Calculated properties

r2SCAN predicts that CoMg2Gd(001) in Cmcm, No. 63 has a workfunction of 3.28 eV.
r2SCAN with the RPA's correction predicts that a neutral Pd vacancy in PdIn in Pm-3m has a RPA-corrected E_f(V_Pd) of 1.15 eV.
the study of a defect in DD-RSH-CAM (with r2SCAN's lattice and size correction) predicts that Cl_i in MgSiAsP in I212121, No. 24 has a donor ionisation energy EC − ED calculated with DD-RSH-CAM of 0.65 eV, a DD-RSH-CAM acceptor transition level of the defect relative to the valence band maximum of 1.38 eV and a DD-RSH-CAM depth of the defect's deepest level from the nearer band edge of 0.65 eV.
HSE06 with spin-orbit coupling predicts that Tl2CsBS3 in P21/m, No. 11 has a calculated bandgap of 2.29 eV.
r2SCAN gives a neutral Ca vacancy in CaY3Ag4 in P4/mmm a vacancy-induced change in total magnetic moment of 0.00 Bohr magnetons.
HSE06 predicts that CaGeO3 in Cmcm has a calculated bandgap of 4.62 eV.
r2SCAN gives Ru5Ta in P-62m, No. 189 a ΔEf of -0.10 eV/atom.
r2SCAN+U gives NiMg7O8 in P4/mmm, No. 123 a surface oxygen vacancy formation energy of 6.23 eV.
r2SCAN predicts that ScAsSe in P4/nmm has a density ρ of 5.62 g/cm³, a formation energy with respect to competing phases of 59 meV atom⁻¹, an atomisation energy per atom of 4.52 eV/atom and a density of states at the Fermi level of 0.12 per eV per atom.
an optimally tuned hybrid (PBE-based) gives barium zinc oxide in P3121, No. 152 a tuned percentage of short-range HF exchange of 24.3 % and a spread of the WF selected for tuning of 1.55 Å².
PBEsol gives Rb3BaNb4(PO4)8 in C2/m a modulus of rigidity of 24 GPa and a Young modulus of 58 GPa.
r2SCAN predicts that iron monogermanide in C2/m, No. 12 has a modulus of rigidity of 67 GPa and a Young modulus of 168 GPa.
r2SCAN+rVV10 predicts that MgBiO3 in R3, No. 146 has a compression modulus of 127 GPa.
r2SCAN gives V_O^0 in HgSb2O6 in P-31m, No. 162 (under oxygen-rich conditions) an E_form of 3.34 eV.
HSE06 gives La10Te19 in P42/n, No. 86 a calculated bandgap of 0.33 eV.
r2SCAN predicts that spinel Ni2CoO4 in Fd-3m has a compression modulus of 211 GPa.